Task: estimate the r²SCAN-L result for Hf2Sn (space group Cmmm) (+1% biaxial strain in the (100) plane).
Answer: DOS within ~0.2 eV of EF 0.688 states/eV per atom